First-principles data

r2SCAN+rVV10 on rescaled rev-vdW-DF2 geometries run on outward P diffusion at the C49-TiSi₂(021) surface with Si termination, axes a < c < b, 1.2 P atoms/nm², from its most stable site 2.37 to 4.73 Å deep to that up to 2.37 Å deep (remark: not checked against measurements; the real surface would probably be partly covered by its own adatoms; metastable, as a structure with a displaced host atom lies over 1 eV lower; a lower minimum on the inner side makes the barrier from there higher; the saddle leads to a state with a displaced host atom; not the effective barrier, as the route passes a lower minimum that would trap the atom) finished: energy of the saddle point relative to the starting site (without zero-point energy) = 0.06 eV
HSE06 on r2SCAN geometries run on Ge in #227, substitutional Ag on the Ge site at the 30° Shockley partial dislocation, Burgers vector 1/6⟨112⟩, line along ⟨110⟩, glide plane (111), core structure: glide set, with its core atoms paired along the line, one defect per 16.1 Å of line (remark: the same calculation in r2SCAN missed its lab check in Si; an electronic state is unsure) finished: binding energy to the dislocation (positive if they attract, charge -1) = 1.45 eV